With r²SCAN, we obtain for the (10-10) facet of Al1 B6 Hf2 (P6/mmm, hexagonal) (13.9 Å film) an electron work function of 4.3 eV. With r²SCAN, we obtain for the (010) surface of Ba3Sr2Pd (Immm) (9.3 Å film) a density of states N(E) averaged over approximately E_F ± 0.2 eV of 1.077 states/eV per atom. Calculations on Ca3 O5 S1 (Imm2, orthorhombic) with RPA@r2SCAN (remark: doubtful: the cell and its end members may not have kept one structure) yield an excess enthalpy over a mechanical mixture of Immm CaO2 and Immm CaS2 of -14.97 meV/atom. With LDA, we obtain for a Na dopant on a Ru site in ruthenium oxide (P42/mnm, tetragonal) (1 in 8) a density of states N(E) averaged over approximately E_F ± 0.4 eV of 0.569 states/eV per atom. Calculations on a neutral Sc vacancy in Sc2IrInO8 (Cmmm) (24-atom cell) with LDA yield a density of states N(E) averaged over approximately E_F ± 0.4 eV of 0.488 states/eV per atom. Calculations on the (11-20) facet of Ag1 Co3 Cu2 (P3m1, trigonal) (6.4 Å film) with PET-OMat-S (machine-learned potential) yield a specific surface energy of 1.6 J/m². With r2SCAN+rVV10, we obtain for Fe1 Nb14 W1 (P4/mmm, tetragonal) a density of states N(E) averaged over approximately E_F ± 0.4 eV of 1.112 states/eV per atom. With HSE06, we obtain for a sheet of Br2 Cd1 O2 Sn2 (C2/m, monoclinic) (2 layers) an ionisation energy of 6.3 eV.